Calculated properties

Formula  Case  Method  Remark  Nearest-neighbor In-O distance (charge state +2) [Å]  In dopant offset from the lattice site at q = +2 [Å]  Nearest-neighbor In-O distance (charge state 0) [Å]  In dopant offset from the lattice site at q = 0 [Å]  Nearest-neighbor In-O distance (charge state -2) [Å]  In dopant offset from the lattice site at q = -2 [Å]
rhombohedral lanthanum aluminate  In substituting for La (InLa)  HSE06  this charge state isn't settled  2.21  0.50  2.24  0.21  2.68  0.02